Calculations on hexagonal Ti2NBr (space group P-6m2) (under biaxial strain of -1% in the (0001) plane) with DFT-PBE yield a volume of 13.6 A^3/atom.
With MACE-MPA-0 (machine-learned potential), we obtain for orthorhombic WV (space group Cmmm) (under biaxial strain of +2% in the (001) plane) a strain energy of 15.93 meV atom⁻¹ and a direction-averaged in-plane stress σ_ip (positive for tension) of 8.319 GPa.
With DFT (LDA), we obtain for tetragonal Sn2PbBaO6 (space group P4/mmm) a VRH shear modulus G of 95.75 GPa, a modulus of elasticity (Hill average) of 242.0 GPa, an elastic stiffness coefficient c11 of 308.5 GPa, an elastic stiffness coefficient c12 of 103.7 GPa and an elastic stiffness coefficient c13 of 99.24 GPa.
Calculations on rhombohedral CoAsO3 (space group R3c) (under biaxial strain of +1% in the (0001) plane) with DFT-PBE (remark: doubtful: the gap is so narrow that the bands may be crossed or inverted) yield a theoretical band gap E_g of 0.13 eV.
Calculations on monoclinic Ni2PdPtSi4 (space group Pm) (under biaxial strain of +1.6% in the (001) plane) with DFT-PBEsol yield a volume of 13.6 A^3/atom.
With PBE+D3(BJ), we obtain for monoclinic AuTeI (space group P2_1/c) (under biaxial strain of -3% in the (010) plane) a strain energy of 5.238 meV atom⁻¹ and a direction-averaged in-plane stress σ_ip (positive for tension) of -0.872 GPa.
With DFT-PBEsol, we obtain for thortveitite-type indium germanate (space group C2/m) an effective mass of electrons of 0.24 m_0.
Calculations on orthorhombic SiPCl (space group Ima2) with DFT (LDA) yield an effective mass of electrons of 0.68 m_0.